Computed values

CaYRu₂Si₂ (space group P4mm, #99) / DFT-r2SCAN / Ca 3d projected DOS at the Fermi level (states/eV per Ca atom): 0.51 / Y 4d projected DOS at the Fermi level (states/eV per Y atom): 0.81 / Ru 4d projected DOS at the Fermi level (states/eV per Ru atom): 0.44 / Si 3p projected DOS at the Fermi level (states/eV per Si atom): 0.28
PdIrSe4 (space group P2/m) / r2SCAN+rVV10 / Pd 4d projected DOS at the Fermi level (states/eV per Pd atom): 0.19 / Ir 5d projected DOS at the Fermi level (states/eV per Ir atom): 0.36 / Se 4p projected DOS at the Fermi level (states/eV per Se atom): 0.26